First-principles data

| crystal | functional | remark | adatom adsorption energy, E$_{ads}$ = E(slab+atom) − E(slab) − E(atom) [eV] |
|---|---|---|---|
| single Cu adatom on Ru(0001) with Au in a quarter of its top layer | PBEsol | the same calculation in r2SCAN+rVV10 missed its lab check on metal adatoms; the added element's arrangement is assumed | -3.521 |